DFT results

compound, space group, system, theory, remark, result
rhombohedral Ga₂AuLa, "R3̄m, no. 166", -, HSE12s, -, volume 22 Å³ per atom
monoclinic IrN₂ (iridium pernitride), "P2₁/c, no. 14", biaxially strained by +2.4% in the (010) plane, DFT-PBEsol, -, calculated lowest direct bandgap 0.837 eV
trigonal ZnCo₂Ge₂, "P3̄m1, no. 164", -, vdW-DF-C09, -, volume 13 Å³ per atom
triclinic In₂CdSeTe₃, "P1, no. 1", -, PET-OMat-S+D3(BJ) (machine-learned potential), -, θD^el 168.3 K
orthorhombic VRb₂Cl₃F, "Immm, no. 71", -, PBEsol+DMFT, not the ground state, maximum long-time d-shell magnetic moment in the paramagnetic phase 2.969 Bohr magnetons; max. instantaneous d moment 3.021 Bohr magnetons
tetragonal CdPd₆Hf, "P4/mmm, no. 123", -, AM05, -, formation enthalpy -0.6 eV atom⁻¹
orthorhombic Al₃PtRhRu, "Amm2, no. 38", biaxially strained by +3% in the (001) plane, DFT-r2SCAN, -, volume 14 Å³ per atom
tetragonal Sb₂Al₃As₅, "I4̄m2, no. 119", at a pressure of 3 GPa, DFT-PBEsol, -, "near-Fermi-level density of states (DOS, window half-width ≈ 0.2 eV) 0.170 states/eV per atom"
Na2TaBiO6, R3, -, DFT-PBEsol, -, calculated lowest direct bandgap 1.715 eV
orthorhombic Cu₂GeS₃ (copper germanium sulfide), "Imm2, no. 44", uniaxial [001] strain of +2.4%, DFT-r2SCAN, -, longest center-to-vertex distance in the Cu coordination polyhedron 2.306 Å; avg. transverse strain εT -0.898 %
tetragonal PbTi₂Zr₂As, "I4mm, no. 107", -, DFT-r2SCAN, -, lowest ω_opt(Γ) (< 0 if imaginary) 91.12 cm^-1
ε-SnAg₃, "Pmmn, no. 59", "+2% biaxial strain parallel to (001), zero out-of-plane strain", LAK, -, "near-Fermi-level density of states (DOS, window half-width ≈ 0.2 eV) 0.247 states/eV per atom"
Sn5Ge2Si3, Imm2, -2.4% biaxial strain in the (100) plane, HISS, -, volume 26 Å³ per atom
hexagonal AlInHf₄, "P6̄m2, no. 187", -, r2SCAN+SOC, -, "near-Fermi-level density of states (DOS, window half-width ≈ 0.2 eV) 0.911 states/eV per atom"
infinite-layer NiLaO₂, -, biaxially strained by -2% in the (100) plane, DFT-HSE06, doubtful, lowest ω_opt(Γ) (< 0 if imaginary) -121.9 cm^-1
cubic AlLaCl₆, "Fm3̄m, no. 225", -, PBEsol+SOC, -, volume 32 Å³ per atom